DFT results

With r2SCAN, we obtain for the (21-31) surface of Ti4Al3 [P6/mmm] a work function of 4.11 eV.